Crystal, Symmetry, System, Functional, Result
tetragonal GePt6Rh(101) surface, I-42m, -, r2SCAN meta-GGA, surface formation energy 1.52 J/m2
NdSbTe, P4/nmm, -, r²SCAN+rVV10, mean surface energy of the equilibrium morphology 0.65 J/m2; largest {hkl} Wulff area fraction 48 %; equilibrium morphology flatness 1.43; crystal elongation from the Wulff construction 1; Wadell sphericity of the Wulff polyhedron 0.89; energy of formation of a 5 nm nanocrystal -1.243 eV atom⁻¹
rhombohedral AlOsRu6Zr6, R-3, -, r2SCAN meta-GGA, K_0 198 GPa
monoclinic In8MoSb15Sn3TeZn4, Pm, -, r²SCAN+rVV10, K_0 47 GPa
hexagonal Ru3W, P6_3/mmc, -, r2SCAN meta-GGA, ΔE_f -0.05 eV atom⁻¹
orthorhombic AgLuSe2, Pnma, -, r2SCAN meta-GGA, total magnetic moment per atom 0.00 Bohr magnetons per atom
monoclinic Ca8Ga9O42RbSi6Ta2W, C2, -, r²SCANh, ρ 4.67 g/cm³; energy above the lowest-energy combination of other phases 23 meV/atom
rhombohedral aluminum monoselenide, R3m, -, r²SCAN+rVV10, K_0 31 GPa
cubic PbTe27Zn26, F-43m, -, r²SCAN+rVV10, ρ 5.74 g/cm³; energy above the lowest-energy combination of other phases 29 meV/atom; atomization energy per atom 2.62 eV atom⁻¹
orthorhombic tetraphosphorus trisulfide diiodide(010) surface, Pnma, -, r²SCAN+rVV10, surface formation energy 0.16 J/m2
monoclinic CuRe23Ti5, Cm, spin-unpolarized, r2SCAN meta-GGA, ΔE_f -0.22 eV atom⁻¹
monoclinic B5Ba2LiO10(001) surface, P2_1/m, -, r2SCAN meta-GGA, ionization potential 5.87 eV
Rb2NaCa4CuI12, C2/m, (001) surface, r²SCAN+rVV10, surface formation energy 0.10 J/m2
Ra4In7AlTe16, Pm, -, r²SCAN+rVV10, total magnetic moment per atom 0.00 Bohr magnetons per atom
KPt4CdB2, I-42m, -, DFT (PBEsol), total magnetic moment per atom 0.00 Bohr magnetons per atom
orthorhombic B4Cr2Ti, Immm, spin-unpolarized, r2SCAN meta-GGA, ρ 5.55 g/cm³; atomization energy per atom 5.83 eV atom⁻¹; DOS at the Fermi level 0.499 per eV per atom